Computed values

| Compound | Case | Functional | Remark | Result |
|---|---|---|---|---|
| H-passivated Si(100)-2×1 surface made up of H–Si–Si–H dimers | band of the torsion of CH3 bonded to C (2 modes per cell) at the reacting site after the step Si-H* + Mo(NtBu)2(NMe2)2 → Si-Mo(NtBu)2(NMe2)* + HNMe2, simulation cell of 1.2 nm² | rev-vdW-DF2 | not checked against measurements; the product may have lower forms | integrated IR absorption intensity per cell, polarised along the surface normal 0.0 km/mol |
| α-cristobalite SiO2(101) with 4.9 single silanols per nm² | band of the antisymmetric C-H stretch of CH3 bonded to Hf (2 modes per cell) at the reacting site after the step O-H* + HfCp2Me2 → O-Hf(C5H5)2Me* + CH4, 1.6 nm² cell | r2SCAN+rVV10 | not checked against measurements; the product may have lower forms | integrated IR absorption intensity per cell, polarised along the surface normal 11 km/mol |
| hydroxylated α-Al2O3(0001) with a bridging OH density of 15.3 nm⁻² | band of the O-H stretch of hydrogen-bonded OH bonded to two Al (2 modes per cell) at the reacting site before the step O-H* + HfBr4 → O-HfBr3* + HBr, simulation cell of 1.4 nm² | rev-vdW-DF2 | not checked against measurements | integrated IR absorption intensity per cell, polarised along the surface normal 0.4 km/mol |
| bare Ru(0001) | band of the bend of CH bonded to two C and Ru (mixed with the bend of NH bonded to C and Ru; the 3rd highest in wavenumber of 7 such; one mode per cell) at the reacting site after the step aniline → NHPh* + H* (aniline dissociates at a bond to H), 1.0 nm² cell | r2SCAN+rVV10 | not checked against measurements; the product may have lower forms | integrated IR absorption intensity per cell, polarised along the surface normal 0.0 km/mol |
| β-Si3N4(0001) with NH2 and NH coverages of 6.0 and 6.0 nm⁻² | band of the scissor of BH2 bonded to B and N (2 modes per cell) at the reacting site after the step N-H* + B2H6 → N-B2H5* + H2, simulation cell of 1.5 nm² | DFT-PBEsol | not checked against measurements; the product may have lower forms; rough, from few k-points | IIR per cell (in-plane, x + y) 69 km/mol |
| bare Si0.5Ge0.5(001)-2×1 | band of the Si-H stretch of SiH3 bonded to Si (the lower in wavenumber of 2 such; one mode per cell) at the reacting site after the step Si2H6(g) → Si2H5* + H* (at the two atoms of one dimer (bare Si and bare Si)), simulation cell of 2.5 nm² | DFT-PBEsol | not checked against measurements; the product may have lower forms | integrated IR absorption intensity per cell, polarised along the surface normal 11 km/mol |
| clean Ge(001)-2×1 | band of the Si-H stretch of SiH bonded to two Cl and Ge (one mode per cell) at the reacting site after the step SiH2Cl2(g) → SiHCl2* + H* (at the two atoms of one dimer (bare Ge and bare Ge)), 2.6 nm² cell | r2SCAN+rVV10 | not checked against measurements; the product may have lower forms | integrated IR absorption intensity per cell, polarised along the surface normal 0.7 km/mol |
| bare Rh(111) | band of the antisymmetric deformation of CH3 bonded to C (mixed with the umbrella of CH3 bonded to C; the lower in wavenumber of 2 such; one mode per cell) at the reacting site before the step Et* + H* → C2H6 (earlier: C2H6 dissociates at a bond to H), 1.0 nm² cell | r2SCAN+rVV10 | not checked against measurements | integrated IR absorption intensity per cell, polarised along the surface normal 0.4 km/mol |
| hydroxylated m-HfO2(-111) surface (OH coverage: 2.3 nm⁻² terminal, 2.3 nm⁻² bridging) | band of the Hf-O stretch of OH bonded to Hf (one mode per cell) at the reacting site before the step O-H* + MoOCl4 → O-MoOCl3* + HCl, simulation cell of 1.3 nm² | DFT-PBEsol | not checked against measurements; other bonds also changed, which the equation doesn't show; less sure, as it couples to atoms that were held | integrated IR absorption intensity per cell, polarised along the surface normal 22 km/mol |
| a-InGaZnO4 terminated by OH at an areal density of 6.9 nm⁻² | band of the Ga-O stretch of O bonded to Ga and Si (one mode per cell) at the reacting site after the step O-SiH2(NEt2)* + H2O → O-SiH2(OH)* + HNEt2 (earlier: SiH2(NEt2)2 binds at O-H and loses NEt2 as HNEt2), simulation cell of 1.2 nm² | DFT-PBEsol | not checked against measurements; one small patch, and a learned potential made the glass; the product may have lower forms | integrated IR absorption intensity per cell, polarised along the surface normal 3.0 km/mol |
| AlN(10-10) fully covered with Al–NH2 and N–H groups (one adsorbate per top-layer Al or N) | band of the scissor of NH2 bonded to Al (mixed with the scissor of NH2 bonded to Hf; 4 modes per cell) at the reacting site before the step N-H* + N-Hf(NH2)3* → (N)2Hf(NH2)2* + NH3 (earlier: HfCl4 binds at N-H and loses Cl as HCl, then NH3 replaces the grafted group's Cl with NH2, releasing HCl (three times)), simulation cell of 0.9 nm² | DFT-PBEsol | not checked against measurements; another conformer than in r2SCAN+rVV10; rough, from few k-points | IIR per cell (in-plane, x + y) 73 km/mol |
| clean Ir(111) surface | band of the rock of CH3 bonded to Pt (mixed with the bend of CH bonded to two C and Pt; 5 modes per cell) at the reacting site after the step Pt(MeCp)Me3 → Pt(MeCp)Me2* + Me*, simulation cell of 1.0 nm² | r2SCAN+rVV10 | not checked against measurements; other bonds also changed, which the equation doesn't show; the product may have lower forms | integrated IR absorption intensity per cell, polarised along the surface normal 12 km/mol |
| zincblende ZnS(110) surface with one H2S adsorbed per surface Zn atom and 1/3 of the molecules dissociated to SH + H | band of the wag of SH2 bonded to Zn (the highest in wavenumber of 3 such; one mode per cell) at the reacting site after the step S-H* + MoO2Cl2 → S-MoO2Cl* + HCl, simulation cell of 1.2 nm² | r2SCAN+rVV10 | not checked against measurements; the product may have lower forms | integrated IR absorption intensity per cell, polarised along the surface normal 1.6 km/mol |
| clean Co(0001) surface | band of the skeletal bend at CH bonded to two C and Co (the higher in wavenumber of 2 such; 2 modes per cell) at the reacting site after the step aniline → NHPh* + H* (aniline dissociates at a bond to H), simulation cell of 0.8 nm² | DFT-PBEsol | not checked against measurements; the product may have lower forms | integrated IR absorption intensity per cell, polarised along the surface normal 0.9 km/mol |